DFT results

Calculations on the gas-phase ion-pair formation e⁻ + WOF4 → WF4⁺ + O⁻ + e⁻ with B2GP-PLYP-D3(BJ)//ωB97X-D3(BJ) (remark: not checked against measurements) yield a thermochemical threshold Eth(0 K) of 14.92 eV.